First-principles data

compound; space group; theory; remark; bulk modulus [GPa]
InGa4PAs4; Imm2; PBEsol; -; 69
Ca2ZrSnP2N2; P2/m; MACE-MPA-0 (machine-learned potential); -; 93
InB4N4P; R3m; HSE06; -; 235
Ti10B5CSi4; Pm; PET-MAD-S 1.6 (machine-learned potential); -; 150
SnGeBi4Se8; Cm; PET-MAD-S 1.6+D3(BJ) (machine-learned potential); -; 34
AgIn4AlTe8 (silver indium aluminum telluride); P-42m; PBEsol; -; 27
intermetallic WPt2Cu; P4/mmm; EAM (force field); -; 188
silver arsenate (Ag3AsO4); R3c; r2SCAN; -; 78
Zr3NbGa2C2 (zirconium niobium gallium carbide); P3m1; PBEsol; -; 148
intermetallic YZr2Ni9; R-3m; r2SCAN; -; 177
intermetallic LaRh4Sn6; I-42m; PBEsol; -; 120
LiSn3BiTe5 (lithium tin bismuth telluride); R3m; PBEsol; -; 38
VPd5Au2; I4/mmm; PBEsol; -; 202
Cd3Hg3S2Se4; P1; PET-OMAD-S (machine-learned potential); -; 53
Zr3TiTa2Ge4 (zirconium titanium tantalum germanide); Amm2; r2SCAN; -; 157
intermetallic Pd5Ag3; Cmmm; PBEsol; -; 168
intermetallic TaWMo3; I4mm; SevenNet-0 (machine-learned potential); -; 236
yttrium(III) selenide (Y2Se3); R-3c; PBEsol; -; 64
AuInSSe; Cm; PBEsol; -; 49
ordered Mg0.5Hg0.5Se; Pmn2_1; PBEsol; -; 48
intermetallic Ta2W4Mo; Cm; PET-OMat-S (machine-learned potential); -; 258
K4CuAgSb2 (potassium copper silver antimonide); C2/m; SevenNet-l3i5 (machine-learned potential); -; 16
intermetallic Pt4NiAl2Co3; Amm2; EAM (force field); -; 193
Pd2InGa; P4/mmm; PBEsol; -; 143
Hf4NbC2N3; Cm; PBEsol; -; 275
intermetallic Ti3MoAlCo; Amm2; PET-OMat-S (machine-learned potential); -; 137
LaY3AgAu; I4/mmm; PBEsol; -; 53
Hg4N2ICl; P63/mmc; PBEsol; -; 58
LaYO2Te; I4mm; PBEsol; -; 79
intermetallic HfTa3; P4/mmm; PBEsol; -; 176
VGaO3 (vanadium gallium oxide); P6_3/mmc; SevenNet-0 (machine-learned potential); doubtful: the cell is unstable against strain in DFT; 176
intermetallic V5Au; P2/m; r2SCAN; -; 198